Calculated properties

crystal  symmetry  case  functional  remark  surface energy [J/m2]
VW2Si6 (001)  Fmmm  13.6 Å slab  WC  doubtful: it includes the strain energy of another functional's geometry  2.58
CrCo (110)  P4/mmm  8.6 Å slab  PBE  doubtful: it includes the strain energy of another functional's geometry  3.27